Formula & Space group & Case & Functional & Calculated band gap [eV] \\
\hline
AlAu$_2$Sr$_2$ (100) & Fdd2, #43 & t$_{film}$ = 10.8 Å & HSEsol & 0.00 \\